Au₂InTe [P4/mmm]
functional: r2SCAN meta-GGA
Vzz(In): 8.80 ×10²¹ V/m²
EFG asymmetry parameter η at the In site: 0.00
size of the In NMR quadrupolar coupling CQ: 164 MHz
highest zero-field quadrupole resonance frequency of the In nuclei: 27.4 MHz
Vzz(Te): 6.62 ×10²¹ V/m²
EFG asymmetry parameter η at the Te site: 0.00

Na2Sr3NpO6 [C2/m]
functional: r²SCAN+U
Vzz(Na): 0.56 ×10²¹ V/m²
EFG asymmetry parameter η at the Na site: 0.27
size of the Na NMR quadrupolar coupling CQ: 1.41 MHz
highest zero-field quadrupole resonance frequency of the Na nuclei: 0.711 MHz

AgPdAsO₆ [P3̄1c]
functional: r2SCAN meta-GGA
Vzz(O): -14.4 ×10²¹ V/m²
EFG asymmetry parameter η at the O site: 0.10
size of the O NMR quadrupolar coupling CQ: 8.94 MHz
highest zero-field quadrupole resonance frequency of the O nuclei: 2.68 MHz

FrPH₄ [Cmcm]
functional: r2SCAN meta-GGA
Vzz(Fr): -20.0 ×10²¹ V/m²
EFG asymmetry parameter η at the Fr site: 0.12
Vzz(P): -12.8 ×10²¹ V/m²
EFG asymmetry parameter η at the P site: 0.77

Ca₂AgSn₂ [P4/mbm]
functional: r2SCAN meta-GGA
Vzz(Ca): 2.06 ×10²¹ V/m²
EFG asymmetry parameter η at the Ca site: 0.03
size of the Ca NMR quadrupolar coupling CQ: 2.03 MHz
highest zero-field quadrupole resonance frequency of the Ca nuclei: 0.435 MHz
Vzz(Ag): 9.98 ×10²¹ V/m²
EFG asymmetry parameter η at the Ag site: 0.00

Ca₂Au₃Ga₅ [Ibam]
functional: r2SCAN meta-GGA
Vzz(Ca): 1.58 ×10²¹ V/m²
EFG asymmetry parameter η at the Ca site: 0.33
size of the Ca NMR quadrupolar coupling CQ: 1.56 MHz
highest zero-field quadrupole resonance frequency of the Ca nuclei: 0.331 MHz

LaNiNb₂N₄ [Cmcm]
functional: r2SCAN meta-GGA
Vzz(La): 10.4 ×10²¹ V/m²
EFG asymmetry parameter η at the La site: 0.95
size of the La NMR quadrupolar coupling CQ: 51.7 MHz
highest zero-field quadrupole resonance frequency of the La nuclei: 10.0 MHz
Vzz(Ni): 5.59 ×10²¹ V/m²
EFG asymmetry parameter η at the Ni site: 0.69

Y2Ta4Al3N3 [C2/c]
functional: r2SCAN meta-GGA
Vzz(Y): 3.06 ×10²¹ V/m²
EFG asymmetry parameter η at the Y site: 0.46

ZrNb₂Sn [Cmcm]
functional: r2SCAN meta-GGA
Vzz(Zr): 3.54 ×10²¹ V/m²
EFG asymmetry parameter η at the Zr site: 0.91
size of the Zr NMR quadrupolar coupling CQ: 15.1 MHz
highest zero-field quadrupole resonance frequency of the Zr nuclei: 4.04 MHz
Vzz(Sn): -2.67 ×10²¹ V/m²
EFG asymmetry parameter η at the Sn site: 0.85

CaIr2In3 [Cmcm]
functional: r2SCAN meta-GGA
Vzz(Ca): -4.90 ×10²¹ V/m²
EFG asymmetry parameter η at the Ca site: 0.54
size of the Ca NMR quadrupolar coupling CQ: 4.83 MHz
highest zero-field quadrupole resonance frequency of the Ca nuclei: 1.00 MHz

ScAg2Zn6 [Immm]
functional: r2SCAN meta-GGA
Vzz(Sc): 1.42 ×10²¹ V/m²
EFG asymmetry parameter η at the Sc site: 0.61
size of the Sc NMR quadrupolar coupling CQ: 7.55 MHz
highest zero-field quadrupole resonance frequency of the Sc nuclei: 1.55 MHz
Vzz(Ag): 0.81 ×10²¹ V/m²
EFG asymmetry parameter η at the Ag site: 0.80

Tl₂RaBr₈ [C2/m]
functional: r²SCAN+rVV10
Vzz(Tl): -16.8 ×10²¹ V/m²
EFG asymmetry parameter η at the Tl site: 0.26
Vzz(Ra): 12.7 ×10²¹ V/m²
EFG asymmetry parameter η at the Ra site: 0.85

orthorhombic SrCuO₂
functional: r2SCAN meta-GGA
Vzz(Sr): 2.58 ×10²¹ V/m²
EFG asymmetry parameter η at the Sr site: 0.06
size of the Sr NMR quadrupolar coupling CQ: 19.0 MHz
highest zero-field quadrupole resonance frequency of the Sr nuclei: 3.17 MHz
Vzz(Cu): 2.36 ×10²¹ V/m²
EFG asymmetry parameter η at the Cu site: 0.76

C₈H₆ClN₃O₂S₄ [P1̄]
functional: r²SCAN+rVV10
Vzz(Cl): 37.6 ×10²¹ V/m²
EFG asymmetry parameter η at the Cl site: 0.23
size of the Cl NMR quadrupolar coupling CQ: 74.4 MHz
highest zero-field quadrupole resonance frequency of the Cl nuclei: 37.5 MHz

LaIrSi [P63/mmc]
functional: r2SCAN meta-GGA
Vzz(La): -15.2 ×10²¹ V/m²
EFG asymmetry parameter η at the La site: 0.00
size of the La NMR quadrupolar coupling CQ: 75.5 MHz
highest zero-field quadrupole resonance frequency of the La nuclei: 16.2 MHz
Vzz(Si): 3.63 ×10²¹ V/m²
EFG asymmetry parameter η at the Si site: 0.00

Rb₂Ac₂HfS₆ [C2/m]
functional: r²SCAN+rVV10
Vzz(Hf): -4.10 ×10²¹ V/m²
EFG asymmetry parameter η at the Hf site: 0.09
size of the Hf NMR quadrupolar coupling CQ: 334 MHz
highest zero-field quadrupole resonance frequency of the Hf nuclei: 71.5 MHz

YSc₂SnC [P4/mmm]
functional: r2SCAN meta-GGA
Vzz(Sn): 6.67 ×10²¹ V/m²
EFG asymmetry parameter η at the Sn site: 0.00
Vzz(C): 0.06 ×10²¹ V/m²
EFG asymmetry parameter η at the C site: 0.00

Ag₄SnBr₆ [Cm]
functional: r²SCAN+rVV10
Vzz(Sn): 5.39 ×10²¹ V/m²
EFG asymmetry parameter η at the Sn site: 0.25

germanium dioxide (GeO₂) [Pna2₁]
functional: r2SCAN meta-GGA
Vzz(Ge): -1.43 ×10²¹ V/m²
EFG asymmetry parameter η at the Ge site: 0.97
size of the Ge NMR quadrupolar coupling CQ: 6.77 MHz
highest zero-field quadrupole resonance frequency of the Ge nuclei: 1.04 MHz

CsCdVBr₆ [C2]
functional: r²SCAN+U+rVV10
Vzz(V): 6.78 ×10²¹ V/m²
EFG asymmetry parameter η at the V site: 0.62
size of the V NMR quadrupolar coupling CQ: 8.52 MHz
highest zero-field quadrupole resonance frequency of the V nuclei: 1.75 MHz

CaNi₅In₇ [Imm2]
functional: r2SCAN meta-GGA
Vzz(Ca): 0.72 ×10²¹ V/m²
EFG asymmetry parameter η at the Ca site: 0.26
size of the Ca NMR quadrupolar coupling CQ: 0.713 MHz
highest zero-field quadrupole resonance frequency of the Ca nuclei: 0.152 MHz

BaGaGeH [P3m1]
functional: r2SCAN meta-GGA
Vzz(Ba): 4.01 ×10²¹ V/m²
EFG asymmetry parameter η at the Ba site: 0.00
size of the Ba NMR quadrupolar coupling CQ: 22.9 MHz
highest zero-field quadrupole resonance frequency of the Ba nuclei: 11.4 MHz
Vzz(Ga): 2.81 ×10²¹ V/m²
EFG asymmetry parameter η at the Ga site: 0.00

Y₃ZrAl₈ [R3m]
functional: r2SCAN meta-GGA
Vzz(Zr): 0.05 ×10²¹ V/m²
EFG asymmetry parameter η at the Zr site: 0.00
size of the Zr NMR quadrupolar coupling CQ: 0.196 MHz
highest zero-field quadrupole resonance frequency of the Zr nuclei: 0.059 MHz

CaNiSi [P2₁3]
functional: r2SCAN meta-GGA
Vzz(Ca): -0.24 ×10²¹ V/m²
EFG asymmetry parameter η at the Ca site: 0.00
size of the Ca NMR quadrupolar coupling CQ: 0.232 MHz
highest zero-field quadrupole resonance frequency of the Ca nuclei: 0.050 MHz
Vzz(Ni): 0.40 ×10²¹ V/m²
EFG asymmetry parameter η at the Ni site: 0.00